Calculated properties

We ran B2GP-PLYP-D3(BJ)//ωB97X-D3(BJ) on the process e⁻ + RuO(OH)2 → RuO(OH) + OH⁻ (dissociative attachment, gas phase) (remark: not checked against measurements; a ground state's spin is unsure) and found that its minimum energy thermochemically required for the reaction at 0 K is 1.63 eV.

When the protolytic elimination of HF from AlF3 + H2O2 to form Al(OOH)F2 in the gas phase is calculated with ωB97M-V//ωB97X-D3(BJ), the Eckart κ(T) for the highest transition state at T = 100 °C is 1, the Eckart κ(T) for the highest transition state at T = 200 °C is 1, the Eckart κ(T) for the highest transition state at T = 300 °C is 1 and the Eckart κ(T) for the highest transition state at T = 400 °C is 1.

When the reaction Ga* + F* + HI(g) → GaI* + HF(g) at a top Ga atom (originally bonded to 5 F) on fivefold site of GaF3(01-12) (periodic surface cell, 2.01 nm² in area) is calculated with RPBE//r²SCAN+rVV10 (remark: not checked against measurements; a state may be metastable), the energy of reaction for ligand uptake is -0.06 eV.

When the reaction Ga* + CH3COOH(g) → Ga(CH3COO)* + H* (on O) at a top Ga atom (originally bonded to 3 O) on bare β-Ga2O3(010) (1.37 nm² cell) is calculated with ωB97M-V//r²SCAN+rVV10 (remark: not checked against measurements; the surface is metastable, as it has a lower form), the energy of reaction for ligand uptake is -3.55 eV.

We ran LC-ωPBE-D3(BJ)/SMD//B3LYP-D4 on the reaction in which aqueous H2O2 retains its O–O bond while splitting the Ti–N bond of a Ti(OH)3-NH2 cluster mimicking an oxidized titanium nitride surface (microsolvated by 3 extra waters, 1 mol/L etchant, metal binds the entering ligand first) (remark: this method missed its lab check; includes the metal's uptake of water; the metal may hold too few waters) and found that its relative Gibbs energy of the pre-reactive complex (25 °C, separated reactants as zero) is -7.4 kJ mol⁻¹, its G(TS1) − G(separated reactants) for Ti–O formation at 25 °C is 2.8 kJ mol⁻¹, its ΔG for forming the first intermediate, with the bond unbroken and a new non-water ligand on the metal, from the separate reactants at 25 °C is -4.7 kJ mol⁻¹, its ΔG of TS2 vs. separated reactants (H transfer, 25 °C) is 40.4 kJ mol⁻¹, its G_rel of intermediate 2 after coordination of a new non-water ligand to the metal and before bond cleavage (25 °C, reference: separated reactants) is -7.5 kJ mol⁻¹ and its G_rel of TS3 (Ti–O formation + H transfer, 25 °C, zero at isolated reactants) is -7.8 kJ mol⁻¹.

When gaseous W(CO)(NH3) (name: ammine(carbonyl)tungsten) is calculated with PBE0-D3(BJ)//ωB97X-D3(BJ) (remark: the triplet is spin-contaminated, so the true gap may differ much), the electronic energy difference (triplet minus quintet) is 0.32 eV.

We ran r²SCAN+rVV10 on a rutile cell of 8 TiO2 formula units with 1 Ti replaced with In and 1 H inserted interstitially (most stable configuration found, cell and ions fully relaxed, P1 symmetry, ideal rutile axes (a ≤ b)) (remark: not checked against measurements) and found that its lattice parameter a is 4.584 angstrom, its unit cell parameter b is 4.708 angstrom, its cell parameter along the c axis is 3.001 angstrom, its volume per f.u. is 32.38 Å^3 and its greatest deviation of any interaxial angle from 90° is 1.5 deg.

We ran r²SCAN-D4//ωB97X-D3(BJ) on the gas-phase dissociative electron attachment e⁻ + CH2I → CHI⁻ + H (remark: not checked against measurements) and found that its minimum energy thermochemically required for the reaction at 0 K is 2.69 eV.

We ran LAK on r²SCAN geometries on a Ga atom (bonded to 4 O; 3.22 Å from the defect) at interstitial H (charge +1; as a hydroxyl; nearest metals In at 2.6 Å, In at 2.8 Å, In at 2.9 Å, In at 3.0 Å and Ga at 3.1 Å) in amorphous In-Ga-Zn-O (In:Ga:Zn = 2:2:1) (remark: such values missed their lab check; a learned potential made the glass) and found that its ⁷¹Ga QCC (C_Q) is -15.3 MHz.

When a substitutional aluminum impurity at the zirconium site (Al(Zr)) in ordered Hf0.5Zr0.5O2 [No. 7] (ordered phase of the alloy, minimum-energy defect configuration at each q) is calculated with r²SCAN (remark: not checked against measurements), the lowest principal value of the defect elastic dipole, q = -1, Fermi energy at the valence-band maximum (expansion positive) is -8.4 eV, the median eigenvalue of Pij for q = -1 and EF = Ev (positive = lattice expansion) is -6.2 eV and the highest elastic dipole principal value for the defect with charge -1, Fermi level at the top of the valence band (expansion positive) is 4.0 eV.

We ran r²SCAN on W impurity in ditantalum carbide [No. 164] (chemical-potential range limited by precipitation of the pure elements or by vacancies forming spontaneously, without other compounds as competing phases) (remark: this method missed its lab check) and found that its Ta-rich equilibrium activation enthalpy of diffusion via V_Ta, with its most stable site as the zero of energy is 9.13 eV and its C-rich equilibrium activation enthalpy of diffusion via V_Ta, with its most stable site as the zero of energy is 8.03 eV.

When La5Pb3P [No. 193] (r²SCAN geometry) is calculated with HSE06 + Boltzmann transport with a constant mean free path (remark: not checked against measurements; its Fermi surface is small, so slight doping could change this greatly; this method found a gap on its coarse mesh, which may be false), the orbital MR (B ⊥ I, Bλ = 100 T nm, three-axis average) is 9.5 %, the orbital MR (B ⊥ I, Bλ = 1000 T nm, three-axis average) is 310 %, the orbital magnetoresistance with field parallel to current (average of three axes, B times mean free path = 100 T nm) is 2.6 % and the orbital magnetoresistance with field parallel to current (average of three axes, B times mean free path = 1000 T nm) is 18 %.